DFT results

[r²SCAN] Cl substituting for Al at the Σ5 (310)[001] symmetric tilt grain boundary in L12 Al3Sc, substituting for Al 0.2 Å from the boundary plane, one solute atom per 1.06 nm² (remark: not checked against measurements): segregation energy from substitutional solution in the Al3Sc bulk (negative when the solute is bound) = -2.08 eV